At the r2SCAN on r2SCAN+rVV10 geometries level, 2H-MoS2 (P63/mmc) with P on 6.25% of the S sites (2.3×10²¹ cm⁻³) (bulk layered crystal, periodic array of neutral dopants, at the undoped r2SCAN+rVV10 lattice, no spin-orbit coupling) (remark: the same calculation in HSE06 missed its lab check) shows a calculated change in the gap between the host-like VBM and CBM on doping of -0.250 eV.
According to TASK on r2SCAN geometries, Be-doped InAs (F-43m, 6.6×10²⁰ cm⁻³, 3.7% of In sites substituted) (ordered neutral dopants, r2SCAN+rVV10 lattice parameters of the pristine host, spin-orbit coupling neglected) (remark: the same calculation in HSE06 missed its lab check) has a calculated change in the gap between the host-like VBM and CBM on doping of 0.044 eV.
At the TASK on r2SCAN+rVV10 geometries level, niobium-doped 2H-MoS2 (P63/mmc) at a doping concentration of 2.3×10²¹ cm⁻³ (12.5% of Mo sites) (bulk layered compound, periodic impurities in the neutral charge state, lattice vectors from r2SCAN+rVV10 before doping, SOC off) (remark: the same calculation in HSE06 missed its lab check; the band edge that is followed isn't the host's outermost in this method) shows a calculated change in the gap between the host-like VBM and CBM on doping of -0.162 eV.
According to TASK on r2SCAN geometries, β-Ga2O3 (C2/m) with Tl on 8.33% of the Ga sites (3.2×10²¹ cm⁻³) (periodic array of neutral dopants, site beside 6 O, at the undoped r2SCAN lattice, site symmetry m, no spin-orbit coupling) (remark: the same calculation in HSE06 missed its lab check) has a calculated change in the gap between the host-like VBM and CBM on doping of -0.494 eV.
At the LAK on r2SCAN+rVV10 geometries level, WS2 (2H polytype, P63/mmc) containing 3.7×10²⁰ Nb atoms per cm³ on 2% of its W lattice sites (bulk layered compound, periodic impurities in the neutral charge state, lattice vectors from r2SCAN+rVV10 before doping, SOC off) (remark: the same calculation in HSE06 missed its lab check) shows a calculated change in the gap between the host-like VBM and CBM on doping of -0.028 eV.
According to r2SCAN meta-GGA, R3m InGaZnO4 with 11.1% of the In atoms replaced by Al (1.4×10²¹ cm⁻³) (layered Ga/Zn ordering, periodically repeated neutral impurities, r2SCAN lattice of the pure host crystal, spin-orbit coupling not included) (remark: the same calculation in HSE06 missed its lab check) has a calculated change in the gap between the host-like VBM and CBM on doping of 0.009 eV.
According to r2SCAN meta-GGA, R3m InGaZnO4 with 11.1% of the Ga atoms replaced by W (1.4×10²¹ cm⁻³) (host crystal with unmixed Ga and Zn layers at its undoped r2SCAN lattice constants, regularly spaced neutral dopants on sites with mirror symmetry only, without spin-orbit effects) (remark: the same calculation in HSE06 missed its lab check; another form is close in energy, and other methods may prefer it) has a calculated change in the gap between the host-like VBM and CBM on doping of 0.075 eV.
At the r2SCAN meta-GGA level, SiGe (F-43m) at 6.25% Al occupancy of the Si site (1.5×10²¹ Al atoms per cm³) (periodically doped ordered alloy, neutral impurities, r2SCAN cell parameters from before doping, excluding SOC) (remark: the same calculation in HSE06 missed its lab check) shows a calculated change in the gap between the host-like VBM and CBM on doping of -0.067 eV.
At the r2SCAN meta-GGA level, Si-doped GaAs (F-43m, 6.9×10²⁰ cm⁻³, 3.12% of As sites substituted) (periodic neutral impurities, r2SCAN lattice of the undoped host, spin-orbit coupling neglected) (remark: the same calculation in HSE06 missed its lab check) shows a calculated change in the gap between the host-like VBM and CBM on doping of -0.010 eV.
According to HSE06 on r2SCAN geometries, germanium (space group Fd-3m) substitutionally doped with boron to 8.1×10²⁰ atoms/cm³ (1.85 atomic percent) (regularly spaced neutral dopants, constrained to the pristine r2SCAN cell, no SO coupling, CBM assigned to the L point) (remark: this method missed its lab check; the band edge that is followed isn't the host's outermost in this method) has a calculated change in the gap between the host-like VBM and CBM on doping of -0.063 eV.
At the HSE06 on r2SCAN+rVV10 geometries level, WS2 (2H polytype, P63/mmc) containing 7.7×10²⁰ P atoms per cm³ on 2.08% of its S lattice sites (bulk layered compound, periodic impurities in the neutral charge state, lattice vectors from r2SCAN+rVV10 before doping, SOC off) (remark: this method missed its lab check) shows a calculated change in the gap between the host-like VBM and CBM on doping of -0.134 eV.
According to HSE06 on r2SCAN geometries, cubic SiC (3C, F-43m) with 3.7% of the carbon atoms replaced by phosphorus (1.8×10²¹ cm⁻³) (periodic neutral impurities, r2SCAN lattice of the undoped host, spin-orbit coupling neglected) (remark: this method missed its lab check) has a calculated change in the gap between the host-like VBM and CBM on doping of -0.206 eV.
According to TASK on r2SCAN+rVV10 geometries, WSe2 (2H polytype, P63/mmc) containing 3.2×10²⁰ As atoms per cm³ on 1% of its Se lattice sites (bulk layered compound, periodic impurities in the neutral charge state, lattice vectors from r2SCAN+rVV10 before doping, SOC off) (remark: the same calculation in HSE06 missed its lab check) has a calculated change in the gap between the host-like VBM and CBM on doping of -0.035 eV.
At the TASK on r2SCAN geometries level, cerium-doped SnO2 (space group P42/mnm) with 6.25% of the tin substituted (1.7×10²¹ dopant atoms/cm³) (periodic neutral impurities, r2SCAN lattice of the undoped host, spin-orbit coupling neglected) (remark: the same calculation in HSE06 missed its lab check; other states lie between the host-like edges) shows a calculated change in the gap between the host-like VBM and CBM on doping of 0.386 eV.
At the HSE06 on r2SCAN geometries level, Ga-doped SiGe (F-43m, 8.7×10²⁰ cm⁻³, 3.7% of Si sites substituted) (periodically doped ordered alloy, neutral impurities, r2SCAN cell parameters from before doping, excluding SOC) (remark: this method missed its lab check) shows a calculated change in the gap between the host-like VBM and CBM on doping of -0.119 eV.
According to r2SCAN meta-GGA, β-phase Ga2O3 (C2/m) at a doping level of 3.2×10²¹ cm⁻³ (In substituting for 8.33% of the Ga atoms) (neutral impurity under periodic boundary conditions, site surrounded by 6 O, cell held at the undoped r2SCAN lattice, without spin-orbit coupling) (remark: the same calculation in HSE06 missed its lab check) has a calculated change in the gap between the host-like VBM and CBM on doping of 0.055 eV.
At the HSE06 on r2SCAN geometries level, Si (Fd-3m) with Ga on 3.12% of the Si sites (1.5×10²¹ cm⁻³) (periodic array of neutral dopants, at the undoped r2SCAN lattice, no spin-orbit coupling) (remark: this method missed its lab check) shows a calculated change in the gap between the host-like VBM and CBM on doping of -0.129 eV.
At the LAK on r2SCAN geometries level, 4H-SiC (P63mc) with a substitutional Al concentration of 1.3×10²¹/cm³ (2.78% of Si lattice sites) (neutral dopant in a periodic supercell, hexagonal site with 4 C neighbors, undoped r2SCAN lattice parameters, 3m site symmetry, without SOC) (remark: the same calculation in HSE06 missed its lab check; another form is close in energy, and other methods may prefer it) shows a calculated change in the gap between the host-like VBM and CBM on doping of -0.043 eV.
According to r2SCAN meta-GGA, InGaZnO4 (R3m) with Ca on 25% of the Zn sites (3.1×10²¹ cm⁻³) (crystal with Ga and Zn in separate layers, periodic array of neutral dopants, at the undoped r2SCAN lattice, no spin-orbit coupling) (remark: the same calculation in HSE06 missed its lab check) has a calculated change in the gap between the host-like VBM and CBM on doping of 0.410 eV.
At the r2SCAN meta-GGA level, InGaZnO4 (R3m) with Si on 4% of the In sites (4.9×10²⁰ cm⁻³) (crystal with Ga and Zn in separate layers, periodic array of neutral dopants, at the undoped r2SCAN lattice, no spin-orbit coupling) (remark: the same calculation in HSE06 missed its lab check) shows a calculated change in the gap between the host-like VBM and CBM on doping of -0.049 eV.
According to TASK on r2SCAN geometries, 4H-SiC (P63mc) with a substitutional Sb concentration of 1.3×10²¹/cm³ (2.78% of Si lattice sites) (neutral dopant in a periodic supercell, quasi-cubic site with 4 C neighbors, undoped r2SCAN lattice parameters, 3m site symmetry, without SOC) (remark: the same calculation in HSE06 missed its lab check; another form is close in energy, and other methods may prefer it) has a calculated change in the gap between the host-like VBM and CBM on doping of -0.082 eV.
At the TASK on r2SCAN geometries level, 4H-SiC (P63mc) with a substitutional Bi concentration of 1.3×10²¹/cm³ (2.78% of Si lattice sites) (neutral dopant in a periodic supercell, quasi-cubic site with 4 C neighbors, undoped r2SCAN lattice parameters, 3m site symmetry, without SOC) (remark: not checked against measurements; another form is close in energy, and other methods may prefer it; its carriers are neither clearly free nor bound) shows a calculated change in the gap between the host-like VBM and CBM on doping of -0.137 eV.
According to TASK on r2SCAN geometries, hexagonal GaN (P63mc) with Be substituting for 6.25% of the Ga atoms (2.7×10²¹ cm⁻³) (periodic neutral impurities, r2SCAN lattice of the undoped host, spin-orbit coupling neglected) (remark: the same calculation in HSE06 missed its lab check) has a calculated change in the gap between the host-like VBM and CBM on doping of 0.032 eV.
According to HSE06 on r2SCAN geometries, hexagonal GaN (P63mc) with S substituting for 2.78% of the N atoms (1.2×10²¹ cm⁻³) (periodic neutral impurities, r2SCAN lattice of the undoped host, spin-orbit coupling neglected) (remark: this method missed its lab check) has a calculated change in the gap between the host-like VBM and CBM on doping of -0.083 eV.
According to TASK on r2SCAN geometries, Al-doped SiGe (F-43m, 3.7×10²⁰ cm⁻³, 1.56% of Ge sites substituted) (periodically doped ordered alloy, neutral impurities, r2SCAN cell parameters from before doping, excluding SOC) (remark: the same calculation in HSE06 missed its lab check) has a calculated change in the gap between the host-like VBM and CBM on doping of -0.041 eV.
According to r2SCAN meta-GGA, Sb-doped SiGe (F-43m, 2.2×10²⁰ cm⁻³, 0.926% of Si sites substituted) (periodically doped ordered alloy, neutral impurities, r2SCAN cell parameters from before doping, excluding SOC) (remark: the same calculation in HSE06 missed its lab check) has a calculated change in the gap between the host-like VBM and CBM on doping of -0.009 eV.
According to r2SCAN meta-GGA, β-Ga2O3:Sn (C2/m, [Sn] = 6.3×10²⁰ cm⁻³, on 1.67% of Ga sites) (charge-neutral periodic doping, site bonded to 6 oxygen atoms, cell fixed to the undoped r2SCAN lattice, dopant site symmetry m, no spin-orbit interaction) (remark: the same calculation in HSE06 missed its lab check) has a calculated change in the gap between the host-like VBM and CBM on doping of -0.044 eV.
According to LAK on r2SCAN geometries, β-Ga2O3 (C2/m) with Cl on 5.56% of the O sites (3.2×10²¹ cm⁻³) (periodic array of neutral dopants, site beside 3 Ga (1 of them tetrahedral), at the undoped r2SCAN lattice, no spin-orbit coupling) (remark: the same calculation in HSE06 missed its lab check) has a calculated change in the gap between the host-like VBM and CBM on doping of 0.009 eV.
According to LAK on r2SCAN geometries, SiGe (F-43m) with Sb on 3.12% of the Si sites (7.3×10²⁰ cm⁻³) (ordered alloy, periodic array of neutral dopants, at the undoped r2SCAN lattice, no spin-orbit coupling) (remark: the same calculation in HSE06 missed its lab check) has a calculated change in the gap between the host-like VBM and CBM on doping of -0.019 eV.
According to TASK on r2SCAN geometries, 4H-SiC (P63mc) with B on 0.781% of the Si sites (3.8×10²⁰ cm⁻³) (periodic array of neutral dopants, site beside 4 C (hexagonal), at the undoped r2SCAN lattice, site symmetry 3m, no spin-orbit coupling) (remark: the same calculation in HSE06 missed its lab check; another form is close in energy, and other methods may prefer it) has a calculated change in the gap between the host-like VBM and CBM on doping of -0.059 eV.
At the LAK on r2SCAN geometries level, β-phase Ga2O3 (C2/m) at a doping level of 3.2×10²¹ cm⁻³ (B substituting for 8.33% of the Ga atoms) (neutral impurity under periodic boundary conditions, site surrounded by 4 O, cell held at the undoped r2SCAN lattice, without spin-orbit coupling) (remark: the same calculation in HSE06 missed its lab check; other states lie between the host-like edges) shows a calculated change in the gap between the host-like VBM and CBM on doping of 0.126 eV.
At the TASK on r2SCAN geometries level, P-doped 4H-SiC (P6₃mc, 0.781% of C sites substituted, 3.8×10²⁰ cm⁻³) (neutral dopant in a periodic supercell, quasi-cubic site with 4 Si neighbors, undoped r2SCAN lattice parameters, 3m site symmetry, without SOC) (remark: the same calculation in HSE06 missed its lab check; another form is close in energy, and other methods may prefer it) shows a calculated change in the gap between the host-like VBM and CBM on doping of -0.047 eV.